Computed values

Task: estimate the r²SCAN result for La3CoAlS7 (space group P63).
Answer: avg. Bader vol. (La) 20.8 Å³, avg. Bader vol. (Co) 10.9 Å³, avg. Bader vol. (Al) 4.9 Å³ and avg. Bader vol. (S) 27.9 Å³

Q: What does r²SCAN give for SrCaPdPt (space group Amm2)?
A: The avg. Bader vol. (Sr) is 19.4 Å³, the avg. Bader vol. (Ca) is 14.8 Å³, the avg. Bader vol. (Pd) is 30.8 Å³ and the avg. Bader vol. (Pt) is 34.3 Å³.

Task: estimate the r²SCAN result for KNaSO4 (space group P-3m1).
Answer: avg. Bader vol. (K) 17.3 Å³, avg. Bader vol. (Na) 9.4 Å³, avg. Bader vol. (S) 3.4 Å³ and avg. Bader vol. (O) 16.6 Å³

Q: What does r²SCAN give for V2Rh3Pt4 (space group C2/m)?
A: The avg. Bader vol. (V) is 9.1 Å³, the avg. Bader vol. (Rh) is 14.4 Å³ and the avg. Bader vol. (Pt) is 16.7 Å³.

Q: What does r²SCAN give for Hf7Sb2As2 (space group Imm2)?
A: The avg. Bader vol. (Hf) is 17.9 Å³, the avg. Bader vol. (Sb) is 28.9 Å³ and the avg. Bader vol. (As) is 23.4 Å³.

Task: estimate the r2SCAN+rVV10 result for Ag2Te3 (space group Immm).
Answer: avg. Bader vol. (Ag) 22.2 Å³ and avg. Bader vol. (Te) 32.2 Å³

Q: What does r²SCAN give for BaCaTc2O8 (space group P-3m1)?
A: The avg. Bader vol. (Ba) is 24.9 Å³, the avg. Bader vol. (Ca) is 12.3 Å³, the avg. Bader vol. (Tc) is 12.3 Å³ and the avg. Bader vol. (O) is 18.5 Å³.

Q: What does r²SCAN give for NaLiLa2Ti4O12 (space group P1)?
A: The avg. Bader vol. (Na) is 8.3 Å³, the avg. Bader vol. (Li) is 3.7 Å³, the avg. Bader vol. (La) is 16.9 Å³, the avg. Bader vol. (Ti) is 6.8 Å³ and the avg. Bader vol. (O) is 13.2 Å³.

Q: What does r²SCAN give for Ga6(BO3)5F3 (space group P6_3/m)?
A: The avg. Bader vol. (Ga) is 6.8 Å³, the avg. Bader vol. (B) is 1.6 Å³, the avg. Bader vol. (O) is 13.1 Å³ and the avg. Bader vol. (F) is 12.1 Å³.

Task: estimate the r²SCAN result for Y5ScAu6 (space group Immm).
Answer: avg. Bader vol. (Y) 15.5 Å³, avg. Bader vol. (Sc) 11.5 Å³ and avg. Bader vol. (Au) 30.0 Å³

Task: estimate the r2SCAN+U result for CoRhAsO6 (space group P-31c).
Answer: avg. Bader vol. (Co) 9.0 Å³, avg. Bader vol. (Rh) 10.4 Å³, avg. Bader vol. (As) 5.9 Å³ and avg. Bader vol. (O) 11.1 Å³

Q: What does r²SCAN give for FeAu2 (space group I4/mmm)?
A: The avg. Bader vol. (Fe) is 10.9 Å³ and the avg. Bader vol. (Au) is 18.5 Å³.

Task: estimate the r²SCAN result for KNaSmNbO5 (space group P4/nmm).
Answer: avg. Bader vol. (K) 20.0 Å³, avg. Bader vol. (Na) 8.0 Å³, avg. Bader vol. (Sm) 15.0 Å³, avg. Bader vol. (Nb) 10.2 Å³ and avg. Bader vol. (O) 15.9 Å³

Task: estimate the r²SCAN result for Sr3Pd2Au2Ge4 (space group Immm).
Answer: avg. Bader vol. (Sr) 19.1 Å³, avg. Bader vol. (Pd) 27.3 Å³, avg. Bader vol. (Au) 23.9 Å³ and avg. Bader vol. (Ge) 22.8 Å³

Task: estimate the r2SCAN+U result for Ba2La2Co4O11 (space group P2/m).
Answer: avg. Bader vol. (Ba) 21.3 Å³, avg. Bader vol. (La) 17.0 Å³, avg. Bader vol. (Co) 8.4 Å³ and avg. Bader vol. (O) 12.0 Å³

Q: What does r²SCAN give for Li3Y3TiS8 (space group R-3m)?
A: The avg. Bader vol. (Li) is 3.8 Å³, the avg. Bader vol. (Y) is 14.2 Å³, the avg. Bader vol. (Ti) is 9.1 Å³ and the avg. Bader vol. (S) is 31.1 Å³.

Task: estimate the r²SCAN result for Ba2PrRuO6 (space group C2/m).
Answer: avg. Bader vol. (Ba) 23.4 Å³, avg. Bader vol. (Pr) 16.2 Å³, avg. Bader vol. (Ru) 9.7 Å³ and avg. Bader vol. (O) 13.8 Å³

Q: What does r2SCAN+rVV10 give for Ag3PdBr7 (space group Cm)?
A: The avg. Bader vol. (Ag) is 21.9 Å³, the avg. Bader vol. (Pd) is 14.4 Å³ and the avg. Bader vol. (Br) is 31.5 Å³.

Q: What does r2SCAN+U give for KMnO2 (space group P2_1/m)?
A: The avg. Bader vol. (K) is 19.1 Å³, the avg. Bader vol. (Mn) is 9.8 Å³ and the avg. Bader vol. (O) is 15.1 Å³.

Q: What does r²SCAN give for Fr2TlYbF6 (space group Fm-3m)?
A: The avg. Bader vol. (Fr) is 40.9 Å³, the avg. Bader vol. (Tl) is 27.5 Å³, the avg. Bader vol. (Yb) is 12.0 Å³ and the avg. Bader vol. (F) is 17.1 Å³.

Q: What does r²SCAN give for LaAuZn (space group P6_3/mmc)?
A: The avg. Bader vol. (La) is 22.4 Å³, the avg. Bader vol. (Au) is 29.0 Å³ and the avg. Bader vol. (Zn) is 18.4 Å³.

Task: estimate the r²SCAN result for HfNb5C6 (space group C2/m).
Answer: avg. Bader vol. (Hf) 10.5 Å³, avg. Bader vol. (Nb) 10.9 Å³ and avg. Bader vol. (C) 12.0 Å³

Task: estimate the r²SCAN result for Sc4Rh2PtAu (space group R-3m).
Answer: avg. Bader vol. (Sc) 10.3 Å³, avg. Bader vol. (Rh) 23.7 Å³, avg. Bader vol. (Pt) 26.1 Å³ and avg. Bader vol. (Au) 25.8 Å³

Task: estimate the r2SCAN+rVV10 result for C12H12CuN2O6 (space group Cc).
Answer: avg. Bader vol. (N) 12.6 Å³, avg. Bader vol. (H) 4.4 Å³, avg. Bader vol. (Cu) 10.7 Å³, avg. Bader vol. (C) 9.7 Å³ and avg. Bader vol. (O) 17.0 Å³

Task: estimate the r²SCAN result for Pd6Zn5Sb (space group Cmmm).
Answer: avg. Bader vol. (Pd) 16.8 Å³, avg. Bader vol. (Zn) 11.5 Å³ and avg. Bader vol. (Sb) 18.4 Å³

Task: estimate the r²SCAN result for Sr2MgGa4Ge3 (space group P-4m2).
Answer: avg. Bader vol. (Sr) 20.3 Å³, avg. Bader vol. (Mg) 7.7 Å³, avg. Bader vol. (Ga) 24.0 Å³ and avg. Bader vol. (Ge) 26.7 Å³

Q: What does r²SCAN give for UCoGe (space group Pnma)?
A: The avg. Bader vol. (U) is 20.1 Å³, the avg. Bader vol. (Co) is 14.5 Å³ and the avg. Bader vol. (Ge) is 18.3 Å³.

Q: What does r2SCAN+rVV10 give for Rb3TlCe2Se6 (space group C2/m)?
A: The avg. Bader vol. (Rb) is 29.0 Å³, the avg. Bader vol. (Tl) is 30.8 Å³, the avg. Bader vol. (Ce) is 20.1 Å³ and the avg. Bader vol. (Se) is 38.7 Å³.

Q: What does r²SCAN give for La3Pt4Ga2 (space group C2/m)?
A: The avg. Bader vol. (La) is 22.1 Å³, the avg. Bader vol. (Pt) is 25.1 Å³ and the avg. Bader vol. (Ga) is 17.1 Å³.

Q: What does r²SCAN give for Rb3Ca2Cl2F5 (space group I4/mmm)?
A: The avg. Bader vol. (Rb) is 26.2 Å³, the avg. Bader vol. (Ca) is 11.7 Å³, the avg. Bader vol. (Cl) is 35.3 Å³ and the avg. Bader vol. (F) is 17.1 Å³.

Q: What does r²SCAN give for Ca3Ni6PtB2 (space group R-3m)?
A: The avg. Bader vol. (Ca) is 12.5 Å³, the avg. Bader vol. (Ni) is 14.2 Å³, the avg. Bader vol. (Pt) is 24.5 Å³ and the avg. Bader vol. (B) is 8.0 Å³.

Q: What does r²SCAN give for Ta2AuZn (space group P4mm)?
A: The avg. Bader vol. (Ta) is 17.0 Å³, the avg. Bader vol. (Au) is 19.3 Å³ and the avg. Bader vol. (Zn) is 13.7 Å³.